Calculated properties

[DFT (PBEsol)] luzonite (Cu3AsS4), ε = +3% along [100], all other strain components zero: density of states within about 0.2 eV of the Fermi level = 0.229 states/eV per atom, energy relative to the unstrained cell = 5.545 meV/atom, uniaxial stress, positive in tension = 3.226 GPa
[DFT (PBEsol)] PbSnAu2Na2O4 in C2, #5 (remark: doubtful): static permittivity = 19.2
[MS1] KClF2 in R-3m, #166: energy of formation = -1.73 eV per atom
[vdW-DF2] VNO2F6 in Cmmm, #65, under 4 GPa: volume = 11.1 Å³ per atom